Simulation summary

r2SCAN gives Ag2LaGeSi in I4mm (+2.4% biaxial strain in the (001) plane) a lattice parameter a of 4.440 Å, a unit-cell parameter c of 10.58 Å, a theoretical density of 7.248 g/cm3, an avg. NN distance rNN of 2.666 Å, a shortest Ge–X distance (X in the first shell) of 2.391 Å and a first-shell Ge bond distance (max.) of 2.702 Å.